Calculated properties

* CCN* → CN* + C* on Si-terminated Mo3Si(110): harmonic transition-state theory on optB88-vdW//rev-vdW-DF2 (remark: the same calculation in rev-vdW-DF2 missed its lab check on barriers) log10 of the forward rate constant in s⁻¹ at 200 °C -3.0, log10 of the forward rate constant in s⁻¹ at 300 °C 0.0, log10 of the forward rate constant in s⁻¹ at 400 °C 2.1, log10 of the reverse rate coefficient in s⁻¹ per surface site at 300 °C, for unit coverages of the reacting species 8.3
* HfO2 in Pca21, N on O's site next to a vacancy of O, charge 0, spin 1/2, on the O site with 3 Hf at a mean 2.10 Å and the O site with 4 Hf at a mean 2.18 Å, about C1 symmetry, nucleus: N with 4 Hf at 2.07 to 2.21 Å, part of the defect, 4.47 Å from the atom with the most spin: HSE06 (remark: the electron may be partly the host's own) a_iso(¹⁴N) 4.54 MHz, ¹⁴N anisotropic hyperfine constant b (A∥ = a + 2b) 1.92 MHz, net unpaired spin inside the atomic Voronoi polyhedron 0.063 electrons, s-orbital spin population in the atom's PAW sphere 0.002 electrons, net p-electron spin within the atom's projector augmented-wave sphere 0.020 electrons
* the Σ75 (7-51)[11-2] symmetric tilt grain boundary in rock-salt TiC: PBEsol (remark: not checked against measurements) GB energy 2.369 J m⁻²
* Ta6Ga5 in P6_3/mmc, r2SCAN-relaxed structure: HSE06 + Boltzmann transport with a constant relaxation time (remark: the same calculation in r2SCAN missed its lab check on Hall coefficients for a constant mean free path) ordinary low-field Hall coefficient R_H for B ∥ a at 295 K (negative for electrons) 9.94 ×10⁻¹⁰ m³/C, initial slope dρ_H/dB of the ordinary Hall resistivity at 295 K for B ∥ c (negative if electron-like) 6.16 ×10⁻¹⁰ m³/C, ordinary Hall coefficient R_0 in the weak-field limit at 295 K, averaged over directions (negative for electron-like carriers) 8.68 ×10⁻¹⁰ m³/C
* a-GaZnO (Ga:Zn = 1:5), Zn atom (neighbours O at 1.93, 1.94 and 2.04 Å; nearest metal Zn at 2.71 Å; 1.97 Å from the defect) at an O vacancy (charge +1; the missing O was bonded to 4 Zn; nearest metals Zn at 1.8 Å, Zn at 2.0 Å, Zn at 2.2 Å, Zn at 2.7 Å and Zn at 3.6 Å): r2SCAN (remark: a learned potential made the glass; this form is never the stable one in HSE06) s-orbital spin population in the atom's PAW sphere 0.040 electrons, α minus β p-electron population in the atom's PAW sphere 0.049 electrons, d component of the site-projected spin magnetisation (PAW sphere) 0.009 electrons
* gaseous CBrI3, name: bromotriiodomethane: ωB97X-D3(BJ) zero-point energy 0.182 eV, lowest harmonic frequency 95 1/cm, ω_max (harmonic) 709 1/cm
* rock-salt MgO with 6 Be for Mg in 16 formula units, one quasi-random cell, stress-free, space group P1, pseudocubic axes a ≤ b ≤ c: LDA (remark: not checked against measurements; the rock-salt cell is probably only metastable; the rock-salt cell is far from its ideal form) lattice parameter along the a axis 3.952 angstrom, lattice constant b 4.223 angstrom, cell length c 4.267 angstrom, formula unit volume V_fu 17.80 Å^3, maximum deviation of the cell angles from 90° 0.5 degrees
* Ir–CO bond cleavage in adsorbed Ir(CO), giving Ir* + CO*, on Ir(211): optB88-vdW//rev-vdW-DF2 (remark: the same calculation in rev-vdW-DF2 missed its lab check) transition-state energy relative to the adsorbed reactant 0.46 eV
* interstitial C in a TiN(001)/a-HfO2/TiN(001) stack with an excess of 5.2 O per nm², in the outermost atomic layer of the electrode at interface 1, areal density 8.6×10¹³ cm⁻²: r2SCAN (remark: one site in one model; includes another atom's leaving its site; includes a wider rearrangement of the stack; not checked against measurements) formation energy at the electrode's Fermi level (against graphite) 2.12 eV
* ruthenium (0001) bearing a complete H adlayer in the fcc positions, C atom (in C4H9O; bonded to 2 H and 2 C; one of 2 alike) of reacted butanal (turned into C4H9O (with H from the slab, on Ru)), surface coverage 0.99 nm⁻²: r2SCAN ΔSCF on r2SCAN+rVV10 geometries (remark: not checked against measurements; other products may be lower) initial-state part of the C 1s shift (relative to C bonded to 2 H and 2 C in gaseous butanal, 1.52 and 1.52 Å from its heavy neighbours, after adding the adsorbate-free surface's work function) 0.41 eV
* Ga2O3 in the amorphous phase, Ga atom (bonded to 5 O; 2.49 Å from the defect) at interstitial H (charge -1; as H on metal; nearest metals Ga at 1.6 Å, Ga at 1.7 Å, Ga at 2.5 Å, Ga at 2.6 Å and Ga at 3.2 Å): LAK on r2SCAN geometries (remark: such values missed their lab check; a learned potential made the glass; usually not the lowest form at this charge) ⁷¹Ga quadrupolar coupling constant C_Q -11.2 MHz
* amorphous phase of In-Ga-Zn-O with 2:1:1 cation stoichiometry, O atom (bonded to 2 In and 2 Zn; to 2 In and 1 Zn without the defect; 2.94 Å from the defect) at an O vacancy (charge 0; the missing O was bonded to 2 In and 1 Ga; nearest metals Ga at 1.6 Å, In at 1.9 Å, In at 2.6 Å, Zn at 2.7 Å and Zn at 2.9 Å): HSE06 on r2SCAN geometries (remark: such values missed their lab check; a learned potential made the glass) ¹⁷O NMR quadrupolar coupling parameter C_Q 3.06 MHz
* C vacancy near the interface of SiO2 on 4H-SiC(11-20), 0.8 Å into the 4H-SiC from interface 2, at a site bonded to 1 O + 3 Si, Fermi level at the VBM of 4H-SiC, against graphite: r2SCAN (remark: one site in one model; not checked against measurements) defect formation energy E_f for q = -1 3.31 eV, defect formation energy E_f for q = -2 6.55 eV
* formation of RuCl3* and SiCl4* from RuCl4* and SiCl3* on the Ru/Si-terminated (110) facet of CsCl-structured RuSi: r2SCAN+rVV10//rev-vdW-DF2 (remark: the same calculation in rev-vdW-DF2 missed its lab check; the barrier may be too low, as DFT didn't follow the whole path; only an estimate, as no saddle converged) activation energy relative to the separately adsorbed reactants 1.34 eV
* an O vacancy in amorphous In-Ga-Zn oxide (In:Ga:Zn = 5:1:6), 162-atom sample no. 5: HISS + transition-state theory with r2SCAN prefactors (remark: a learned potential made the glass; not checked against measurements) log D (base 10, D in cm²/s) for the +2 charge state at 100 °C -16.8, log D (base 10, D in cm²/s) for the +2 charge state at 200 °C -13.4, log D (base 10, D in cm²/s) for the +2 charge state at 300 °C -11.2, log D (base 10, D in cm²/s) for the +2 charge state at 400 °C -9.7
* gas-phase reaction CH3C(O)OH + cyclo[OSiH2OSiH2] → CH3C(O)OSiH2OSiH2OH, second reactant: a molecular model of a siloxane ring of two Si; surface modeled: silica: transition-state theory with Eckart tunneling on CCSD(T)//ωB97X-D3(BJ) (remark: not checked against measurements; overstated, as the saddle lies below the reactants) log10 of the high-pressure-limit rate constant (cm³ molecule⁻¹ s⁻¹) at 100 °C -11.6, log10 of the high-pressure-limit rate constant (cm³ molecule⁻¹ s⁻¹) at 200 °C -12.2, log10 of the high-pressure-limit rate constant (cm³ molecule⁻¹ s⁻¹) at 300 °C -12.6, log10 of the high-pressure-limit rate constant (cm³ molecule⁻¹ s⁻¹) at 400 °C -12.9
* Ta in Im-3m, Os on Ta's site at the top of the slip by 1/2[1-11] on (110): PBEsol on r2SCAN geometries (remark: not checked against measurements) segregation energy at the site closest to the fault plane (negative = bound) 0.342 eV, E_seg at the most stable site near the fault, negative for binding 0.012 eV
* gas-phase reaction Al(EtCp)(CH3)2 → AlH(CH3)2 + cyclo[C(CHCH3)CHCHCHCH]: transition-state theory on ωB97M(2)//PBE0-D3(BJ) with Lindemann falloff (remark: the same calculation in ωB97M-V missed its lab check on main-group rates; the saddle lies below the separated products; a bond opens before this saddle, over an unknown barrier) log10 of the upper-bound rate coefficient in s⁻¹ (300 °C, 100 Pa N2 buffer gas) -2.9
* Si(100)-(2×1), with one H on each dimer atom, reaction Si-H* + SiH3(NSi2H6) → Si-SiH3* + disilazane (ligand exchange on a hydrogen-ended surface), 1.18 nm² cell: r2SCAN+rVV10 Δμ_⊥ per cell (TS minus unreacted surface, positive toward vacuum) 0.75 e Å, Hirshfeld charge on the reacting H atom in the transition state 0.07 e, Hirshfeld charge on the reacting N atom in the transition state -0.23 e, outward dipole of the supercell after the reaction and removal of any gaseous by-product, minus that of the pre-reaction surface -0.01 e Å
* IrH(PF3)3* dissociation to Ir(PF3)3* + H* on the IrAl(110) surface exposing both Al and Ir: RPBE//rev-vdW-DF2 (remark: this method puts whole depositions too far uphill) reaction energy E_rxn, non-interacting separate adsorbates -0.27 eV
* perovskite-phase SrTiO3 with 2 yttrium substituted for titanium and 1 oxygen vacancy for every 4 formula units, lowest in energy of the configurations tested, no applied stress, space group Pm: LDA (remark: not checked against measurements) theoretical E_gap 2.62 eV
* gaseous RhHCl2: PBE0-D3(BJ) (remark: a ground state's spin is unsure) coordination bond length Rh-H, central atom to ligand 1.519 angstrom, coordination bond length Rh-Cl, central atom to ligand 2.180 angstrom, intrinsic atomic orbital charge on the central Rh 0.69 e, net Bader charge on the Rh center 0.76 e
* amorphous phase of In-Ga-Zn-O with 2:1:3 cation stoichiometry, In atom (bonded to 6 O; 2.73 Å from the defect) at interstitial H (charge -1; as a hydroxyl; nearest metals Zn at 2.3 Å, Zn at 2.4 Å, Zn at 2.5 Å, In at 2.5 Å and Zn at 2.7 Å): r2SCAN (remark: not checked against measurements; a learned potential made the glass; it may ionize in a larger cell; metals trap two of the electrons, and in HSE06 such forms are almost never as stable as charge +1; includes a lasting rearrangement of the glass; without the cell's charged background, about 0.2 eV higher per unit of positive charge; with the core hole its sign may differ) In 1s binding energy shift in the initial-state approximation, relative to the In mean in the pristine film -0.73 eV, initial-state In 1s core-level binding energy shift relative to the same atom in the defect-free structure -0.06 eV
* near-interfacial V_O defect with one H atom added, a-Al2O3 on a-SiO2, 0.6 Å into the a-Al2O3 from interface 1: r2SCAN (remark: one site in one model; includes a wider rearrangement of the stack; not checked against measurements) binding energy E_b referenced to an isolated H atom, positive for a bound state, with the defect charge unchanged at +1 5.17 eV, binding energy with respect to atomic H (positive = exothermic binding) at E_F = E_V + E_g/2 of amorphous Al2O3 4.25 eV, energy released on binding a free H atom, with the Fermi level at the conduction-band minimum of amorphous Al2O3 2.90 eV
* an adlayer of cod on Rh(211), 1.07 nm² cell, cod: 1,5-cyclooctadiene: RPBE//rev-vdW-DF2 (remark: not checked against measurements) E_ads per adsorbate at 0.9 nm⁻² (average, negative = bound) -0.95 eV, E_ads per adsorbate at 1.9 nm⁻² (average, negative = bound) -0.46 eV, E_ads per adsorbate at 2.8 nm⁻² (average, negative = bound) -0.24 eV
* gaseous BH⁺, doublet, cation of: boron monohydride: ωB97X-D3(BJ) distance between the boron and hydrogen atoms 1.209 angstrom
* AlN(10-10) with all top-layer Al and N atoms singly terminated by OH and H, respectively, etch step *Al + *OH + HF(g) → *Al-F + H2O(g) (HF turning OH into H2O), supercell cross-section 0.93 nm²: r2SCAN+rVV10 (remark: the surface is metastable, as it has a lower form) position of the slab's highest occupied electronic level after the step and loss of any gaseous product (vacuum level set to zero) -7.17 eV, bottom of the slab's unoccupied states relative to vacuum at the end of the step, with any evolved gas removed -2.06 eV, Δμ_⊥ per cell (outward positive, post-step minus pre-step surface, any gas product gone) -0.11 e Å
* the gas-phase reaction AsCl2(NH2) → AsCl2 + NH2: a collision-limit estimate on PBE0-D3(BJ) (remark: not checked against measurements) log10 of the upper limit to the high-pressure-limit rate constant (s⁻¹) at 200 °C -13.4, log10 of the upper limit to the high-pressure-limit rate constant (s⁻¹) at 300 °C -7.9, log10 of the upper limit to the high-pressure-limit rate constant (s⁻¹) at 400 °C -4.1
* gaseous Ir(OAc), name: (acetato)iridium: r2SCAN-D4//ωB97X-D3(BJ) (remark: the singlet is spin-contaminated, so the true gap may differ much; a ground state's spin is unsure) relative electronic energy of the singlet (triplet = 0) -0.01 eV
* CO⁺ formation by elimination of neutral W(CO)4(OH2) from gas-phase W(CO)5(OH2)⁺: ωB97M-V//ωB97X-D3(BJ) (remark: not checked against measurements; far from the other functionals) dissociation energy D_0 8.60 eV
* gas-phase dissociative electron attachment e⁻ + Hf(iPr)Cl3 → HfCl3⁻ + iPr: PBE0-D3(BJ)//ωB97X-D3(BJ) (remark: not checked against measurements) thermodynamic threshold (T = 0 K) 1.73 eV
* InGaZnO4 in the amorphous phase, Ga atom (with a share of the trapped electrons; neighbours O at 1.87, 1.92 and 1.96 Å; nearest metal Zn at 2.35 Å; 2.56 Å from the defect) at interstitial H (charge -1; as a hydroxyl; nearest metals Zn at 2.3 Å, Zn at 2.5 Å, Ga at 2.6 Å, Zn at 2.6 Å and Ga at 2.7 Å): r2SCAN (remark: not checked against measurements; a learned potential made the glass; metals trap two of the electrons, and in HSE06 such forms are almost never as stable as charge +1; without the cell's charged background, about 0.2 eV higher per unit of positive charge; with the core hole its sign may differ) Ga 1s binding energy shift in the initial-state approximation, relative to the Ga mean in the pristine film -0.11 eV, initial-state Ga 1s core-level binding energy shift relative to the same atom in the defect-free structure 0.33 eV